compound; case; functional; average distance between the defect Be and its 4 neighbouring Si atoms in a supercell of 64 lattice sites sampled at a single k-point [angstrom]
diamond cubic Si; point defect Be_i, charge +2, Td symmetry; PBEsol at r²SCAN's lattice; 2.410